First-principles data

## triclinic H2InIBr4 (P1, #1)
rVV10 results
G_Hill: 4.83 GPa
E_VRH: 12.37 GPa
max. Γ phonon freq. (computed cell): 1988 1/cm
ΔH_mix relative to H2InI5 (P1) and H2InBr5 (P1): 11.90 meV/atom
ν_VRH: 0.280

## KCuTe (P63/mmc)
PET-OMAD-S (machine-learned potential) results
G_Hill: 19.52 GPa
E_VRH: 48.41 GPa
elastic stiffness constant C11: 90.34 GPa
elastic stiffness constant C12: 34.54 GPa
elastic stiffness constant C13: 9.73 GPa
elastic stiffness constant C33: 33.63 GPa

## BaCa5Sr2Ta4O18 (P-6)
MACE-MPA-0 (machine-learned potential) results
G_Hill: 42.52 GPa
E_VRH: 110.5 GPa
max. Γ phonon freq. (computed cell): 779.0 1/cm
ν_VRH: 0.299
longitudinal wave speed cL in a polycrystal: 5.219 km/s
transverse wave speed cT in a polycrystalline solid: 2.794 km/s

## rhombohedral LaPdCuZn (R3m, #160)
PET-OMat-S (machine-learned potential) results
G_Hill: 26.86 GPa
E_VRH: 71.51 GPa
elastic stiffness constant C11: 120.7 GPa
elastic stiffness constant C12: 56.74 GPa
elastic stiffness constant C13: 46.26 GPa
elastic stiffness constant C33: 100.6 GPa

## trigonal GaAl2P2Sb (P3m1, #156)
PBEsol results
G_Hill: 39.05 GPa
E_VRH: 99.22 GPa
elastic stiffness constant C11: 131.1 GPa
elastic stiffness constant C12: 46.12 GPa
elastic stiffness constant C13: 37.64 GPa
elastic stiffness constant C33: 143.3 GPa

## cubic Sn3P4 (P-43m, #215)
MACE-MPA-0 (machine-learned potential) results
G_Hill: 24.12 GPa
E_VRH: 60.59 GPa
elastic stiffness constant C11: 67.10 GPa
elastic stiffness constant C12: 28.57 GPa
elastic stiffness constant C44: 28.02 GPa
ν_VRH: 0.256

## rhombohedral Be4ZnS5 (R3m, #160)
SevenNet-l3i5+D3(BJ) (machine-learned potential) results
G_Hill: 44.90 GPa
E_VRH: 115.6 GPa
elastic stiffness constant C11: 156.5 GPa
elastic stiffness constant C12: 56.93 GPa
elastic stiffness constant C13: 51.78 GPa
elastic stiffness constant C33: 185.0 GPa

## rhombohedral Ca3Al2S6 (R3, #146)
PET-OMAD-S (machine-learned potential) results
G_Hill: 12.71 GPa
E_VRH: 32.56 GPa
elastic stiffness constant C11: 43.28 GPa
elastic stiffness constant C12: 18.07 GPa
elastic stiffness constant C13: 10.99 GPa
elastic stiffness constant C33: 57.12 GPa

## orthorhombic WMoRhCu (Pmmm, #47)
MACE-MPA-0 (machine-learned potential) results
G_Hill: 75.33 GPa
E_VRH: 207.8 GPa
ν_VRH: 0.380
longitudinal wave speed cL in a polycrystal: 5.495 km/s
transverse wave speed cT in a polycrystalline solid: 2.421 km/s
ΘD (elastic): 334.3 K

## cubic BaSrSi (F-43m, #216)
LDA results
G_Hill: 13.04 GPa
E_VRH: 33.78 GPa
elastic stiffness constant C11: 53.87 GPa
elastic stiffness constant C12: 14.19 GPa
elastic stiffness constant C44: 9.79 GPa
ν_VRH: 0.295

## BaSiS3 (C2/m)
PBEsol results
G_Hill: 15.02 GPa
E_VRH: 39.38 GPa
ν_VRH: 0.311
longitudinal wave speed cL in a polycrystal: 3.908 km/s
transverse wave speed cT in a polycrystalline solid: 2.048 km/s

## Ca2AgAu5Ga4 (Immm)
PET-MAD-S 1.6 (machine-learned potential) results
G_Hill: 30.69 GPa
E_VRH: 82.11 GPa
max. Γ phonon freq. (computed cell): 227.7 1/cm
ΔH_mix relative to CaAg3Ga2 (Cmmm) and CaAu3Ga2 (Cmmm): -11.37 meV/atom
ν_VRH: 0.338
longitudinal wave speed cL in a polycrystal: 3.475 km/s

## OsTeSe (Pmn21)
PET-OMat-S (machine-learned potential) results
G_Hill: 76.50 GPa
E_VRH: 192.8 GPa
ν_VRH: 0.260
longitudinal wave speed cL in a polycrystal: 4.789 km/s
transverse wave speed cT in a polycrystalline solid: 2.727 km/s
ΘD (elastic): 325.3 K

## RbK2OCl (P4/mbm)
MACE-MPA-0+D3(BJ) (machine-learned potential) results
G_Hill: 12.65 GPa
E_VRH: 32.42 GPa
elastic stiffness constant C11: 40.68 GPa
elastic stiffness constant C12: 17.74 GPa
elastic stiffness constant C13: 14.25 GPa
elastic stiffness constant C33: 48.97 GPa

## hexagonal ordered MoAs0.4P0.6 (P-6m2, #187)
PET-OMat-S (machine-learned potential) results
G_Hill: 124.7 GPa
E_VRH: 309.0 GPa
elastic stiffness constant C11: 301.1 GPa
elastic stiffness constant C12: 90.02 GPa
elastic stiffness constant C13: 154.2 GPa
elastic stiffness constant C33: 437.0 GPa

## orthorhombic NbVB2 (Amm2, #38)
MACE-MPA-0 (machine-learned potential) results
G_Hill: 184.5 GPa
E_VRH: 459.4 GPa
ν_VRH: 0.245
longitudinal wave speed cL in a polycrystal: 9.090 km/s
transverse wave speed cT in a polycrystalline solid: 5.284 km/s
ΘD (elastic): 799.8 K